DFT results

Task: estimate the r²SCAN result for ScMgCu4Ga2 [P4/mmm].
Answer: nearest neighbours (Cu–Ga) 2.62 Å, nearest neighbours (Mg–Cu) 2.62 Å and nearest neighbours (Sc–Cu) 2.65 Å

Q: What does r²SCAN+rVV10 give for Ba6 Se1 Te5 [C2/m]?
A: The hole mass (at 7° from a) is 0.68 m_e, the hole mass (along b) is 0.69 m_e and the hole mass (at 7° from the normal to the ab plane) is 0.70 m_e.